Calculated properties

chalcopyrite copper gallium sulfide, hydrogen interstitial defect (H$_\text{i}$) by the study of a defect (r²SCAN+rVV10, against HSE06's band edges) → defect's formation energy in mid-gap, under the growth that favours it 2.12 eV, formation energy of interstitial H⁺ at the valence-band top 1.02 eV